When orthorhombic CrLaSi<sub>2</sub> (Cmcm) is calculated with r2SCAN, the states at the Fermi level per eV per atom of its element (La 5d) is 0.28, the states at the Fermi level per eV per atom of its element (La 4f) is 0.11, the states at the Fermi level per eV per atom of its element (Cr 3d) is 0.49 and the states at the Fermi level per eV per atom of its element (Si 3p) is 0.20.
We ran r2SCAN on trigonal MgPtAsO6 (P-31c) and found that its states at the Fermi level per eV per atom of its element (Pt 5d) is 0.87, its states at the Fermi level per eV per atom of its element (As 4s) is 0.010, its states at the Fermi level per eV per atom of its element (As 4p) is 0.016 and its states at the Fermi level per eV per atom of its element (O 2p) is 0.38.
We ran r2SCAN on monoclinic Ru<sub>2</sub>YCe<sub>2</sub> (C2/c) and found that its states at the Fermi level per eV per atom of its element (Ce 5d) is 0.73, its states at the Fermi level per eV per atom of its element (Ce 4f) is 1.08, its states at the Fermi level per eV per atom of its element (Y 4d) is 0.55 and its states at the Fermi level per eV per atom of its element (Ru 4d) is 0.27.
We ran r2SCAN on tetragonal Ag<sub>4</sub>MgCa<sub>5</sub> (P4/mmm) and found that its states at the Fermi level per eV per atom of its element (Ca 3d) is 0.97 and its states at the Fermi level per eV per atom of its element (Ag 4d) is 0.034.